DFT results

Calculations on ordered Hg$_{0.2}$Zn$_{0.8}$Te in Imm2 with PBEsol yield an electron effective mass of 0.06 m_e.
Calculations on NaGaS$_2$ in I4/mcm with HISS yield an electron effective mass of 0.27 m_e.
Calculations on CsAuTe in Cmcm with BEEF-vdW yield an electron effective mass of 0.91 m_e.
With HISS+SOC, we obtain for Hf$_2$ZrTe$_3$H$_6$ in Cm (remark: doubtful) an electron effective mass of 0.27 m_e.
With BLYP, we obtain for K$_2$PdO$_2$ in Cmc2$_1$ (remark: doubtful) an electron effective mass of 2.19 m_e.
Calculations on Sr$_3$Ag$_2$Cd$_2$P$_4$ in P-3m1 with r2SCAN yield an electron effective mass of 0.19 m_e.
Calculations on Cs2ZrBrCl5 in Cm with r2SCAN (remark: doubtful) yield an electron effective mass of 2.58 m_e.
With MVS, we obtain for Sc6AlN7 in Immm (remark: doubtful) an electron effective mass of 0.27 m_e.
With LDA, we obtain for In$_2$ZrCl$_6$ in P-3m1 an electron effective mass of 0.74 m_e.
With LDA, we obtain for ordered AlAs$_{0.5}$Sb$_{0.5}$ in P3m1 an electron effective mass of 0.11 m_e.
With TM, we obtain for Y$_2$MoO$_6$ in I-42m an electron effective mass of 2.66 m_e.
Calculations on Cs$_3$RbAu$_2$As$_2$ in Pm with vdW-DF-cx yield an electron effective mass of 0.43 m_e.
With r2SCAN, we obtain for Cu$_2$CrInO$_4$ in C2/m (remark: not the ground state) an electron effective mass of 0.59 m_e.
With optB86b-vdW, we obtain for AlGa$_3$SnAs$_2$Se in Cm an electron effective mass of 0.03 m_e.
Calculations on ordered Cs$_{0.5}$Rb$_{0.5}$S in Pmc2$_1$ with MGGAC yield an electron effective mass of 1.42 m_e.
With r2SCAN+D3(BJ)-ATM+SOC, we obtain for CuAlTe2 in Pm (remark: doubtful) an electron effective mass of 0.54 m_e.
Calculations on BaZnSi$_2$N$_4$ in I-4 with PBEsol yield an electron effective mass of 0.30 m_e.
With r2SCAN, we obtain for YTeI in P4/nmm an electron effective mass of 0.47 m_e.
With PBEsol, we obtain for Mg6TeS4Se in Cm an electron effective mass of 0.22 m_e.
Calculations on YAgTe$_2$ in P2/m with HSE06 yield an electron effective mass of 0.39 m_e.
With GLLB-SC, we obtain for BaTeI in Immm an electron effective mass of 0.42 m_e.
With PBEsol, we obtain for Sr$_2$ZnCdC$_4$N$_8$ in Amm2 an electron effective mass of 0.96 m_e.
Calculations on YSc$_3$GaN$_5$ in R3m with r2SCAN yield an electron effective mass of 0.33 m_e.
With r2SCAN, we obtain for GaB$_4$As$_2$P$_2$Sb in P1 (remark: doubtful) an electron effective mass of 0.30 m_e.